According to TASK, 2 F added to a regular Si-Si bond near the interface of SiO2 on Si-strained Si0.75Ge0.25(001) (1.5 Å from interface 1 on the Si0.75Ge0.25 side) (remark: one site in one model; shallow levels aren't counted; includes a wider rearrangement of the stack; its depth differs with its charge) has a sole stable charge state within the Si0.75Ge0.25 band gap of 0.00 e.